Calculated properties

GGA-PBEsol gives the [010]-oriented step edge on the (100) face of platinum (Pt) [Fm-3m] (no reconstruction, monolayer-high, from the (301) vicinal surface with 5.9 Å wide terraces) (remark: such dipoles came out smaller than the few measured ones) a step dipole moment per period (positive if it lowers the work function) of 0.177 D.
r²SCAN+rVV10 on rescaled PBEsol geometries predicts that the [0-11]-oriented step edge, as found on vicinal surfaces inclined toward (100), on the (211) face of wolfram (W) [Im-3m] (no reconstruction, monolayer-high, from the (833) vicinal surface with 10.0 Å wide terraces) (remark: such dipoles came out smaller than the few measured ones) has a step dipole moment per period (positive if it lowers the work function) of 0.225 D.